First-principles data

r2SCAN+rVV10 run on monoclinic (P21/c) Hf0.5Zr0.5O2 with Ga on 3.12% of the cation sites and P on 3.12% of the cation sites, stress-free, one quasi-random Hf15Zr15GaPO64 cell finished: effective coordination of Ga atoms = 5.5, average first-shell bond length of Ga = 2.005 angstrom, effective coordination of Hf atoms = 6.5, average first-shell bond length of Hf = 2.117 angstrom, effective coordination of Zr atoms = 6.5, average first-shell bond length of Zr = 2.132 angstrom